Simulation summary

amorphous InGaZnO<sub>4</sub>, O atom (bonded to 1 In and 2 Ga; 2.30 Å from the defect) at interstitial H (charge -1; as a hydroxyl; nearest metals Ga at 2.4 Å, Ga at 2.5 Å, Zn at 2.8 Å, Ga at 2.9 Å and Ga at 3.1 Å) / LAK on r²SCAN geometries (remark: such values missed their lab check; a learned potential made the glass; metals trap two of the electrons, and in HSE06 such forms are almost never as stable as charge +1) / ¹⁷O NMR quadrupolar coupling parameter C_Q 4.09 MHz
amorphous indium gallium zinc oxide with an atomic ratio of In:Ga:Zn = 1:3:6, O atom (bonded to 1 In and 3 Zn; 3.74 Å from the defect) at an O vacancy (charge 0; the missing O was bonded to 1 In, 2 Ga and 1 Zn; nearest metals Ga at 1.7 Å, Ga at 1.7 Å, Zn at 1.8 Å, In at 2.7 Å and Ga at 3.2 Å) / LAK on r²SCAN geometries (remark: such values missed their lab check; a learned potential made the glass) / ¹⁷O NMR quadrupolar coupling parameter C_Q 1.57 MHz
amorphous indium gallium zinc oxide with an atomic ratio of In:Ga:Zn = 1:2:1, O atom (bonded to 1 In and 2 Ga; 3.00 Å from the defect) at interstitial H (charge +1; as a hydroxyl; nearest metals Ga at 2.3 Å, Zn at 2.4 Å, Ga at 2.5 Å, Zn at 2.7 Å and Ga at 2.9 Å) / r2SCAN (remark: such values missed their lab check; a learned potential made the glass) / ¹⁷O NMR quadrupolar coupling parameter C_Q 5.66 MHz / electric-field-gradient (EFG) asymmetry η 0.65
amorphous indium gallium zinc oxide with an atomic ratio of In:Ga:Zn = 3:1:1, O atom (bonded to 4 In at 2.11 to 2.36 Å), quenched structure 1, no defects / r²SCAN with semicore states (remark: such values missed their lab check; a learned potential made the glass) / ¹⁷O NMR quadrupolar coupling parameter C_Q 2.90 MHz